{"formula": "monoclinic ordered Cd0.5Hg0.5S0.75Se0.25", "sg": "Pm", "case": "point defect Cl_Se, site fraction 1/4", "xc": "DFT-PBEsol", "substitution energy [eV]": -0.21}
{"formula": "Cu3Sn", "sg": "P63/mmc", "case": "Ir substituting for Cu, 1 in 18", "xc": "DFT (LDA)", "density of states within about 0.4 eV of the Fermi energy [states/eV per atom]": 0.313}